Simulation summary

[GGA-PBEsol] TcRuAl2 in #225, wavelength: 633, thickness: 10: red–green coordinate a* = 31, color coordinate b* = 25, chroma = 40, fraction of incident solar radiation absorbed by a flat surface = 25 %, daylight transmittance at a film thickness of 10 nm = 70 %, energy width of the hyperbolic regime = 0.00 eV
[GGA-PBEsol] LiSrTl in P63/mmc, wavelength: 300, thickness: 10: red–green coordinate a* = -1, color coordinate b* = 17, chroma = 17, fraction of incident solar radiation absorbed by a flat surface = 36 %, daylight transmittance at a film thickness of 10 nm = 50 %, energy width of the hyperbolic regime = 0.00 eV
[r2SCAN meta-GGA] HfTa15O35 in #1, wavelength: 633, thickness: 10: red–green coordinate a* = 30, color coordinate b* = 14, chroma = 33, fraction of incident solar radiation absorbed by a flat surface = 57 %, daylight transmittance at a film thickness of 10 nm = 88 %, energy width of the hyperbolic regime = 1.33 eV
[GGA-PBEsol] MgPd2Sn in #225, wavelength: 633, thickness: 10: red–green coordinate a* = 32, color coordinate b* = -18, chroma = 37, fraction of incident solar radiation absorbed by a flat surface = 32 %, daylight transmittance at a film thickness of 10 nm = 67 %, energy width of the hyperbolic regime = 0.00 eV
[GGA-PBEsol] CsRbAu in #63, wavelength: 555, thickness: 200: red–green coordinate a* = -1, color coordinate b* = -1, chroma = 1, fraction of incident solar radiation absorbed by a flat surface = 66 %, daylight transmittance at a film thickness of 200 nm = 0.0 %, energy width of the hyperbolic regime = 0.00 eV
[r2SCAN meta-GGA] LiAuZn2 in #225, wavelength: 633, thickness: 10: red–green coordinate a* = 3, color coordinate b* = 21, chroma = 22, fraction of incident solar radiation absorbed by a flat surface = 20 %, visible light transmittance of a 10 nm thick film = 45 %, energy width of the hyperbolic regime = 0.00 eV
[GGA-PBEsol] Li3CaHg2 in #191, wavelength: 555, thickness: 10: red–green coordinate a* = -2, color coordinate b* = 8, chroma = 8, fraction of incident solar radiation absorbed by a flat surface = 24 %, daylight transmittance at a film thickness of 10 nm = 45 %, energy width of the hyperbolic regime = 0.00 eV
[r2SCAN meta-GGA] Na8PdBi7Sb2 in #6, wavelength: 633, thickness: 10: red–green coordinate a* = 1, color coordinate b* = 3, chroma = 3, fraction of incident solar radiation absorbed by a flat surface = 33 %, daylight transmittance at a film thickness of 10 nm = 61 %, energy width of the hyperbolic regime = 1.71 eV
[GGA-PBEsol] Na7InS3 in #139, wavelength: 633, thickness: 10: red–green coordinate a* = 23, color coordinate b* = -10, chroma = 25, fraction of incident solar radiation absorbed by a flat surface = 60 %, daylight transmittance at a film thickness of 10 nm = 81 %, energy width of the hyperbolic regime = 1.56 eV
[GGA-PBEsol] Li6NiZn2Si3 in #44, wavelength: 555, thickness: 10: red–green coordinate a* = -9, color coordinate b* = -13, chroma = 16, fraction of incident solar radiation absorbed by a flat surface = 44 %, daylight transmittance at a film thickness of 10 nm = 38 %, energy width of the hyperbolic regime = 0.00 eV
[r2SCAN meta-GGA] MgRh4Ir4 in #164: red–green coordinate a* = 0.00, minimum plasma frequency over polarization directions = 3.90 eV, fraction of incident solar radiation absorbed by a flat surface = 19 %, plasmonic FOM (−Re ε/Im ε) at 633 nm = 1.03, optical reflectivity at a wavelength of 633 nm = 80 %, daylight transmittance at a film thickness of 10 nm = 12 %
[GGA-PBEsol] Li2PtSb in #216, wavelength: 800, thickness: 10: red–green coordinate a* = 7, color coordinate b* = -18, chroma = 20, fraction of incident solar radiation absorbed by a flat surface = 41 %, daylight transmittance at a film thickness of 10 nm = 70 %, energy width of the hyperbolic regime = 0.00 eV
[GGA-PBE] TaNi2 in I4/mmm, wavelength: 633, thickness: 10: red–green coordinate a* = -1, color coordinate b* = -6, chroma = 6, fraction of incident solar radiation absorbed by a flat surface = 46 %, visible light transmittance of a 10 nm thick film = 12 %, energy width of the hyperbolic regime = 0.00 eV
[GGA-PBEsol] Li2Pt2B in P4/mbm, wavelength: 633, thickness: 10: red–green coordinate a* = 0.00, color coordinate b* = -12, chroma = 12, fraction of incident solar radiation absorbed by a flat surface = 55 %, daylight transmittance at a film thickness of 10 nm = 44 %, energy width of the hyperbolic regime = 0.48 eV
[r2SCAN meta-GGA] KBi in #51, wavelength: 1550, thickness: 10: red–green coordinate a* = -1, color coordinate b* = 1, chroma = 1, fraction of incident solar radiation absorbed by a flat surface = 53 %, daylight transmittance at a film thickness of 10 nm = 41 %, energy width of the hyperbolic regime = 0.93 eV
[r²SCAN+rVV10] Sr14C38P7 in #147, wavelength: 633, thickness: 10: red–green coordinate a* = -4, color coordinate b* = 8, chroma = 9, fraction of incident solar radiation absorbed by a flat surface = 60 %, daylight transmittance at a film thickness of 10 nm = 68 %, energy width of the hyperbolic regime = 1.30 eV
[r2SCAN meta-GGA] Li2Mg5Hf10N16 in #166, wavelength: 633, thickness: 10: red–green coordinate a* = 0.00, color coordinate b* = 25, chroma = 25, fraction of incident solar radiation absorbed by a flat surface = 58 %, daylight transmittance at a film thickness of 10 nm = 81 %, energy width of the hyperbolic regime = 0.81 eV
[GGA-PBEsol] perovskite CaMoO3, wavelength: 633, thickness: 10: red–green coordinate a* = 40, color coordinate b* = 70, chroma = 80, fraction of incident solar radiation absorbed by a flat surface = 37 %, daylight transmittance at a film thickness of 10 nm = 95 %, energy width of the hyperbolic regime = 0.02 eV
[GGA-PBEsol] Pd4Al5Si3 in #215, wavelength: 585, thickness: 10: red–green coordinate a* = 26, color coordinate b* = -16, chroma = 31, fraction of incident solar radiation absorbed by a flat surface = 30 %, daylight transmittance at a film thickness of 10 nm = 56 %, energy width of the hyperbolic regime = 0.00 eV
[GGA-PBEsol] Ca2HgN in P-3m1, wavelength: 1550, thickness: 10: red–green coordinate a* = 18, color coordinate b* = 1, chroma = 18, fraction of incident solar radiation absorbed by a flat surface = 52 %, daylight transmittance at a film thickness of 10 nm = 47 %, energy width of the hyperbolic regime = 0.86 eV
[r2SCAN meta-GGA] Li2Mg4Hf9N14 in #164, wavelength: 633, thickness: 10: red–green coordinate a* = 36, color coordinate b* = 1, chroma = 36, fraction of incident solar radiation absorbed by a flat surface = 47 %, daylight transmittance at a film thickness of 10 nm = 94 %, energy width of the hyperbolic regime = 0.25 eV
[r2SCAN meta-GGA] Li4AgH3 in #166, wavelength: 633, thickness: 10: red–green coordinate a* = -3, color coordinate b* = 40, chroma = 40, fraction of incident solar radiation absorbed by a flat surface = 47 %, daylight transmittance at a film thickness of 10 nm = 85 %, energy width of the hyperbolic regime = 2.06 eV
[GGA-PBEsol] BaSb3Te4 in #221, wavelength: 633, thickness: 10: red–green coordinate a* = 0.00, color coordinate b* = 5, chroma = 5, fraction of incident solar radiation absorbed by a flat surface = 15 %, daylight transmittance at a film thickness of 10 nm = 43 %, energy width of the hyperbolic regime = 0.00 eV
[GGA-PBEsol] B2 PdAl, wavelength: 633, thickness: 10: red–green coordinate a* = 43, color coordinate b* = -2, chroma = 43, fraction of incident solar radiation absorbed by a flat surface = 27 %, daylight transmittance at a film thickness of 10 nm = 70 %, energy width of the hyperbolic regime = 0.00 eV